Calculations on monoclinic In₅AlSbAs₅ (Pm) with PBE0 yield a theoretical band gap of 1.19 eV.
With DFT-PBEsol, we obtain for MgPt3O6 (Cmmm) a theoretical band gap of 0.33 eV.
Calculations on orthorhombic BC₂N (Pmm2) with GW (G0W0 from PBE) yield a theoretical band gap of 2.98 eV. Experiment gives BC2N (phase not stated) a band gap of 2.0 eV.
Calculations on hexagonal Zr₅HfN₆ (P6̄m2) (strained +0.75% in shear between [0001] and [11̄00]) with DFT-PBE yield a theoretical band gap of 0.00 eV.
With DFT-PBEsol, we obtain for cubic ZrMgF₆ (Fm3̄m) a theoretical band gap of 6.73 eV.
With DFT-r2SCAN, we obtain for AgC6 (P6/mmm) a theoretical band gap of 0.00 eV.
With DFT-PBE, we obtain for Ga2AlAs2Sb (Cm) a theoretical band gap of 0.31 eV.
With DFT-PBEsol, we obtain for trigonal Al₂InAs₂P (P3m1) a theoretical band gap of 1.38 eV.